{"compound": "SrBi2O4", "space_group": "R-3m", "system": "sheet, 2 layers", "method": "MS0", "electron affinity χ [eV]": 1.94}